Relaxed structures from a DFT study of interstitial H near the interface of Si3N4 on Si(111)

They can include metastable forms and reference structures, such as a clean host or a free molecule. Learned potentials proposed many of the starting structures, and made any amorphous part.

A periodic cell (H51N166Si344, net moment 1 μB), relaxed in HSE06:
561
Lattice="11.5491 13.3358 0 -11.5491 13.3358 0 -0.9832 0.6514 26.3475" pbc="T T T"
Si -4.11 19.837 0.448
Si 1.614 3.39 0.49
Si -4.111 6.5 0.451
Si -0.402 6.684 0.459
Si 1.616 16.721 0.503
Si -0.399 20.021 0.464
Si 3.614 6.922 0.556
Si 1.78 10.183 0.645
Si 3.615 20.26 0.567
Si 1.783 23.522 0.647
Si -5.862 10.201 0.713
Si 5.688 10.202 0.704
Si -0.325 13.648 0.731
Si 11.227 13.651 0.727
Si -6.262 16.936 0.698
Si 5.287 16.936 0.704
Si -8.057 13.525 0.774
Si 3.494 13.522 0.773
Si -2.23 10.237 0.92
Si -2.226 23.572 0.92
Si -2.199 3.386 0.994
Si -2.196 16.72 0.989
Si 7.49 13.519 1.144
Si 1.647 5.688 1.177
Si -0.235 9.001 1.244
Si -4.061 13.519 1.151
Si 1.648 19.022 1.185
Si -0.228 22.337 1.248
Si -4.071 8.849 1.389
Si 7.479 8.85 1.381
Si 3.685 9.101 1.441
Si -7.866 9.102 1.452
Si -9.972 12.399 1.491
Si -6.082 12.401 1.544
Si 1.577 12.397 1.49
Si 5.47 12.401 1.542
Si -6.1 19.099 1.518
Si 5.45 19.099 1.525
Si -2.215 5.665 1.589
Si -8.057 15.725 1.563
Si 3.495 15.72 1.571
Si -4.28 15.815 1.6
Si 7.269 15.813 1.604
Si -2.215 19 1.586
Si -0.218 2.414 1.714
Si -0.22 15.747 1.718
Si -2.115 12.422 1.799
Si 9.436 12.423 1.794
Si 1.669 5.697 3.658
Si -0.232 9.024 3.699
Si 1.672 19.03 3.666
Si -0.217 22.357 3.702
Si -4.101 8.984 3.791
Si 7.451 8.987 3.781
Si 3.634 9.061 3.801
Si 3.635 22.394 3.813
Si -2.196 5.719 3.927
Si -9.916 12.402 3.86
Si -6.064 12.41 3.882
Si 1.629 12.401 3.861
Si 5.486 12.414 3.882
Si -7.991 15.731 3.906
Si 3.559 15.73 3.914
Si -4.159 15.761 3.937
Si 7.39 15.761 3.941
Si -6.036 19.091 3.881
Si -2.194 19.054 3.923
Si 5.514 19.089 3.888
Si -0.242 2.389 4.022
Si -0.244 15.723 4.026
Si -2.124 12.396 4.079
Si 9.429 12.396 4.074
Si 1.685 7.917 4.511
Si 1.693 21.245 4.533
Si -0.229 4.636 4.649
Si 3.568 4.628 4.623
Si -2.149 7.956 4.617
Si -7.976 11.277 4.61
Si -4.126 11.252 4.598
Si 3.572 11.278 4.604
Si 7.425 11.254 4.591
Si 3.57 17.962 4.633
Si -2.141 21.295 4.6
Si -6.025 7.961 4.676
Si 5.525 7.965 4.663
Si -0.217 11.215 4.68
Si -9.875 14.6 4.739
Si -6.061 14.626 4.694
Si -2.217 14.646 4.747
Si 1.672 14.599 4.743
Si 5.489 14.629 4.706
Si 9.335 14.646 4.744
Si -4.128 17.968 4.705
Si -0.229 17.971 4.651
Si 7.421 17.967 4.712
Si -0.212 24.551 4.677
Si 1.67 7.928 6.897
Si 3.584 11.285 6.947
Si 1.688 21.249 6.928
Si -0.259 4.617 7.015
Si 3.58 4.61 7.009
Si -2.176 7.949 6.982
Si -6.038 7.963 7.028
Si 5.511 7.969 7.015
Si -7.961 11.281 6.954
Si -4.141 11.285 6.973
Si -0.241 11.28 7.019
Si 7.41 11.287 6.965
Si -6.041 14.622 7.04
Si 3.584 17.944 7.02
Si -4.108 17.96 7.048
Si -0.259 17.952 7.018
Si -2.161 21.292 6.959
Si -0.232 24.615 7.015
Si -4.11 4.623 7.055
Si -9.872 14.617 7.084
Si -2.217 14.628 7.095
Si 1.673 14.616 7.087
Si 5.509 14.631 7.056
Si 9.336 14.627 7.091
Si 3.58 6.833 7.75
Si -2.201 10.183 7.71
Si 1.683 10.154 7.708
Si -2.194 23.522 7.697
Si 1.688 23.483 7.712
Si 1.652 3.52 7.846
Si -4.116 6.849 7.79
Si -0.239 6.836 7.753
Si -6.054 10.193 7.799
Si 5.494 10.199 7.788
Si -11.81 13.522 7.834
Si -7.941 13.478 7.795
Si -0.267 13.523 7.839
Si 3.606 13.479 7.795
Si -6.023 16.847 7.831
Si -4.102 20.195 7.752
Si -0.24 20.169 7.759
Si 3.6 20.152 7.801
Si -2.19 3.506 7.863
Si -4.146 13.497 7.865
Si 7.406 13.497 7.86
Si -2.192 16.844 7.864
Si 1.652 16.855 7.851
Si 5.528 16.855 7.86
Si -2.207 10.189 10.033
Si 1.676 10.192 10.032
Si -2.196 23.529 10.018
Si 1.684 23.516 10.034
Si -4.142 6.835 10.138
Si -0.242 6.826 10.103
Si 3.57 6.82 10.107
Si -7.924 13.47 10.13
Si 3.621 13.473 10.128
Si -4.116 20.19 10.097
Si -0.247 20.157 10.11
Si -2.206 3.483 10.241
Si 1.639 3.526 10.224
Si -6.06 10.196 10.163
Si 5.486 10.203 10.15
Si -11.805 13.56 10.204
Si -0.265 13.563 10.21
Si -5.991 16.827 10.216
Si -2.21 16.821 10.243
Si 1.637 16.862 10.228
Si 5.562 16.852 10.246
Si 3.616 20.126 10.171
Si -4.158 13.495 10.261
Si 7.396 13.491 10.254
Si -0.26 9.086 10.711
Si -0.258 22.419 10.709
Si -7.994 9.03 10.836
Si 3.548 9.043 10.825
Si -4.109 9.072 10.836
Si -7.948 15.701 10.837
Si 3.605 15.704 10.834
Si -4.104 22.421 10.807
Si -2.2 5.745 10.867
Si -9.86 12.395 10.866
Si -2.183 12.378 10.883
Si 1.683 12.406 10.872
Si 9.374 12.379 10.873
Si -6.035 19.084 10.863
Si -2.207 19.078 10.884
Si 1.672 5.761 11.009
Si 1.673 19.098 11.013
Si -0.279 2.448 11.122
Si -6.082 12.37 11.114
Si 5.468 12.375 11.106
Si -0.285 15.787 11.126
Si 5.542 19.066 11.107
Si -4.108 15.697 11.169
Si 7.443 15.69 11.161
Si -0.293 9.092 12.998
Si -0.285 22.427 12.997
Si 3.453 9.065 13.138
Si -7.931 15.708 13.137
Si 3.599 15.7 13.132
Si -4.136 22.448 13.117
Si 3.467 22.387 13.15
Si -2.202 5.809 13.187
Si -4.162 9.088 13.154
Si -2.182 12.356 13.205
Si 9.381 12.361 13.195
Si -9.88 12.454 13.2
Si 1.654 12.466 13.208
Si -2.227 19.149 13.209
Si 1.772 5.815 13.4
Si 1.754 19.146 13.403
Si 5.391 12.332 13.541
Si -0.292 2.576 13.562
Si -6.156 12.333 13.552
Si 7.467 15.647 13.638
Si -0.308 15.916 13.567
Si 5.587 19.077 13.553
Si -4.089 15.665 13.651
Si -2.194 8.051 13.872
Si -0.213 11.266 13.887
Si -2.188 21.395 13.869
Si -0.203 24.6 13.884
Si -6.122 8.098 13.998
Si 5.446 8.19 13.984
Si -4.109 11.256 14.012
Si 7.45 11.271 13.995
Si -9.871 14.702 14.021
Si 1.662 14.715 14.031
Si 1.515 8.075 14.068
Si -7.919 17.819 14.129
Si 3.634 17.826 14.091
Si 1.519 21.406 14.071
Si -0.258 5.042 14.199
Si -8.164 11.127 14.172
Si 3.375 11.141 14.165
Si -0.277 18.38 14.214
Si -5.991 19.168 14.233
Si -3.919 4.658 14.336
Si -2.025 14.409 14.303
Si 9.535 14.409 14.297
Si 5.318 14.561 14.337
Si -6.221 14.564 14.35
Si -3.909 17.997 14.419
N 5.451 8.963 15.542
H -3.925 11.061 15.481
H 7.646 11.07 15.462
N -1.881 8.224 15.589
N -6.17 8.706 15.619
N 0.13 11.231 15.624
N -1.878 21.568 15.586
N 0.144 24.566 15.622
N -9.576 14.726 15.727
N 1.962 14.787 15.737
N -8.049 17.167 15.714
N 3.532 17.219 15.693
H -6.182 19.354 15.72
N -0.552 5.877 15.811
N 1.026 8.442 15.787
N -8.552 10.456 15.812
N 2.982 10.484 15.809
H -4.361 15.385 15.815
H 7.104 15.472 15.798
N -0.549 19.208 15.835
N 1.025 21.774 15.788
N -1.72 13.591 15.862
N 9.838 13.582 15.854
N -3.457 4.8 16.028
H -2.189 9.116 15.962
H -2.173 22.464 15.96
H 6.298 8.78 16.072
N -6.746 14.576 16.081
N 4.787 14.578 16.067
N -3.395 18.071 16.097
H -5.411 8.37 16.206
Si -0.432 7.622 16.305
Si 1.315 10.12 16.313
Si -8.216 15.535 16.327
Si 3.347 15.581 16.309
Si -0.434 20.957 16.308
Si 1.323 23.447 16.316
H -10.017 14.06 16.363
H 1.532 14.123 16.383
Si -1.835 5.011 16.635
Si -7.253 9.572 16.629
Si 4.308 9.637 16.614
H -0.292 3.194 16.678
Si -0.602 12.401 16.663
H -0.208 16.514 16.74
Si -1.783 18.314 16.7
Si -0.59 25.733 16.661
N -4.299 15.485 16.826
N 7.17 15.575 16.808
N -1.267 3.395 16.855
N -1.182 16.713 16.923
Si -2.8 13.385 17.21
Si 8.76 13.367 17.199
N -4.511 12.986 17.29
N 7.04 13.015 17.279
Si -4.381 17.179 17.293
Si 7.112 17.27 17.258
Si -7.503 17.655 17.297
Si 4.032 17.726 17.283
Si -5.591 14.464 17.39
Si 5.947 14.491 17.378
H 3.272 7.636 17.456
H -3.366 7.888 17.535
N 5.638 17.939 17.503
H 3.232 20.957 17.515
H -3.349 21.169 17.536
H 2.062 5.449 17.64
H -8.032 12.407 17.578
H 3.519 12.436 17.593
N -5.891 17.746 17.565
N 3.713 8.503 17.742
N -6.333 10.56 17.689
N 5.214 10.599 17.701
N -1.895 11.909 17.662
N -10.904 13.049 17.732
N 0.642 13.052 17.729
H 2.005 18.765 17.679
N -1.887 25.245 17.663
N 3.662 21.835 17.792
N -8.316 16.16 17.911
N 3.265 16.208 17.891
N 2.993 5.497 18.035
N -0.708 8.159 18.037
N 0.995 10.401 18.017
N 2.944 18.861 18.046
N -0.708 21.497 18.037
N 0.99 23.737 18.017
Si -4.936 11.486 18.054
Si 6.615 11.515 18.058
N -1.979 5.816 18.151
H -11.235 13.887 18.201
H 0.29 13.871 18.216
N -1.932 19.131 18.209
Si -1.902 2.715 18.284
Si -1.837 16.019 18.337
Si -2.274 7.442 18.392
N 9.388 14.377 18.434
Si -2.257 20.756 18.411
N -3.696 10.347 18.535
N 7.85 10.358 18.529
N -8.33 12.148 18.511
N 3.217 12.167 18.522
N -2.123 14.35 18.463
N -3.371 3.613 18.639
Si -9.996 11.933 18.711
Si 1.551 11.936 18.708
N -3.319 16.902 18.67
H -1.5 5.373 18.925
Si 0.088 9.339 19.032
N -6.404 14.749 19.024
N 5.136 14.769 19.016
H -1.476 18.696 19.001
Si 0.089 22.674 19.034
Si -2.307 11.21 19.135
Si -2.305 24.549 19.136
H 0.144 3.525 19.156
Si -7.101 11.145 19.183
Si 4.453 11.168 19.196
H 0.193 16.809 19.245
Si -7.11 8.377 19.301
Si 4.45 8.382 19.274
N -0.595 2.892 19.43
N -5.419 8.108 19.377
N -5.41 21.439 19.371
N -5.663 12.043 19.5
N 5.896 12.067 19.508
H 7.333 14.417 19.547
Si -7.774 15.871 19.463
Si 3.767 15.891 19.454
N -0.553 16.179 19.503
H -4.198 14.412 19.55
Si 3.1 5.567 19.744
Si -4.2 9.243 19.683
Si -4.197 22.58 19.674
Si 3.084 18.909 19.755
Si 8.692 14.002 19.942
H -9.909 15.116 19.931
H 1.651 15.051 19.931
N -3.071 7.772 19.993
N -1.202 10.152 20.002
Si -2.845 13.988 19.96
N -3.064 21.112 19.997
N -1.202 23.49 20.002
N 3.709 7.131 20.122
Si -3.754 4.172 20.174
Si -5.962 13.564 20.177
Si 5.585 13.589 20.175
Si -3.73 17.491 20.186
N 3.71 20.459 20.152
N -4.937 5.408 20.293
N 1.186 8.994 20.344
N -7.428 9.805 20.269
N 4.125 9.806 20.254
N -2.957 12.313 20.319
N 8.594 12.326 20.311
N -7.469 17.485 20.276
N 4.071 17.492 20.276
N -4.912 18.735 20.291
N 1.184 22.331 20.35
N -10.038 11.96 20.445
N 1.504 11.961 20.443
N 1.544 6.095 20.531
Si -4.716 7.007 20.474
N -9.096 15.302 20.51
N 2.451 15.315 20.5
N 1.535 19.437 20.548
Si -4.707 20.339 20.47
Si 2.209 7.683 20.816
H -2.465 7.876 20.813
Si 2.205 21.022 20.832
H -2.466 21.223 20.821
N -2.261 4.518 20.933
N -2.24 17.839 20.948
Si -1.172 3.153 21.002
Si -1.161 16.462 21.064
N -4.343 9.922 21.22
N 7.207 9.925 21.209
N -2.37 15.127 21.182
N 9.176 15.148 21.155
N -4.76 16.56 21.236
N 6.78 16.57 21.231
Si -6.022 17.736 21.219
Si 5.514 17.743 21.225
N -7.176 12.954 21.274
N 4.371 12.958 21.266
Si 1.362 10.479 21.364
Si 1.364 23.815 21.369
Si -8.78 12.507 21.621
Si 2.767 12.509 21.616
N -4.972 13.975 21.572
N 6.572 13.992 21.572
Si -3.809 11.535 21.713
Si 7.738 11.54 21.703
N 0.334 3.908 21.784
Si -1.336 10.095 21.779
N 0.365 17.245 21.815
Si -1.335 23.434 21.779
Si 0.672 5.566 21.897
Si 0.681 18.906 21.922
Si -7.782 9.644 22.034
Si 3.768 9.639 22.021
Si -3.932 15.28 21.979
Si 7.617 15.295 21.973
N -5.015 7.345 22.146
N -5.01 20.68 22.142
Si -9.462 15.286 22.217
Si 2.079 15.299 22.212
N -8.808 10.931 22.336
N 2.744 10.928 22.326
N 2.726 8.253 22.366
N 2.721 21.598 22.379
Si -2.11 5.033 22.522
N -0.832 6.202 22.519
Si -4.946 8.967 22.546
N 0.15 10.428 22.513
Si -2.103 18.369 22.53
N -0.826 19.536 22.536
Si -4.944 22.303 22.537
N 0.148 23.769 22.514
N -2.427 11.158 22.6
Si -6.056 13.13 22.577
Si 5.491 13.136 22.57
N -2.43 24.496 22.592
N -1.935 8.69 22.752
N -9.115 13.669 22.78
N 2.43 13.676 22.768
N -1.934 22.029 22.753
N -6.341 18.309 22.868
N 5.199 18.313 22.873
N -5.016 11.879 23.006
N 6.53 11.884 22.994
H 2.606 5.477 23.109
N -6.469 9.543 23.064
N 5.08 9.543 23.052
H 2.615 18.828 23.131
N 0.607 15.249 23.2
N -10.937 15.257 23.193
N -3.481 5.507 23.321
N 1.687 5.879 23.279
N -8.204 16.021 23.258
N 3.337 16.027 23.258
N -3.474 18.843 23.323
N 1.695 19.227 23.301
N -1.592 3.609 23.401
Si -5.08 6.103 23.389
N -1.586 16.927 23.389
Si -5.075 19.438 23.386
Si 0.105 3.523 23.487
Si 0.115 16.855 23.506
Si -1.062 7.47 23.647
N -3.733 15.232 23.676
N 7.818 15.24 23.67
Si -1.061 20.812 23.655
Si 1.973 7.538 23.765
Si -2.643 9.911 23.785
Si 1.974 20.886 23.781
Si -2.645 23.253 23.781
N -6.577 13.901 24.02
N 4.969 13.904 24.013
Si -8.242 14.408 24.036
Si 3.303 14.41 24.029
Si -7.14 17.182 24.003
Si 4.403 17.184 24.007
N 0.428 8.203 24.13
N -4.261 9.524 24.078
Si -5.601 10.645 24.069
Si 5.945 10.648 24.058
N 0.426 21.548 24.139
N -4.263 22.864 24.07
Si 0.187 9.938 24.17
Si 0.185 23.282 24.173
Si -2.417 2.669 24.587
Si -5.185 14.856 24.568
Si 6.364 14.859 24.56
Si -2.416 15.995 24.585
N -1.38 10.155 24.906
Si 0.594 15.039 24.906
Si -10.952 15.051 24.901
N -5.939 16.314 24.886
N 5.607 16.314 24.884
N -1.384 23.5 24.903
Si -3.185 5.699 25.002
H 3.898 7.982 24.955
H -9.535 11.204 24.954
H 2.018 11.193 24.956
Si -3.182 19.036 25.005
H 3.898 21.337 24.97
N -1.859 6.87 25.128
N -1.859 20.21 25.133
N 0.638 3.491 25.16
N -4.806 6.446 25.153
N 2.964 7.646 25.162
H -6.595 12.243 25.217
H 4.953 12.247 25.208
N 0.638 16.818 25.175
H -5.253 16.988 25.22
H 6.29 16.988 25.222
N -4.804 19.781 25.15
N 2.966 20.995 25.175
N 1.126 10.828 25.26
H -1.419 11.085 25.302
H -8.157 18.907 25.312
H 3.388 18.906 25.322
N 1.125 24.17 25.262
H -1.424 24.428 25.303
N -1.188 1.473 25.352
N -6.482 11.243 25.38
N 5.067 11.246 25.37
N -9.381 14.33 25.388
N 2.168 14.323 25.386
N -1.191 14.802 25.354
N -7.658 18.03 25.387
N 3.888 18.029 25.394
N -2.999 4.035 25.595
H -3.888 13.31 25.613
H 7.675 13.323 25.607
N -2.989 17.369 25.59
H -3.407 11.275 25.831
H 8.145 11.274 25.831
N -4.473 14.093 25.87
N 7.077 14.097 25.863
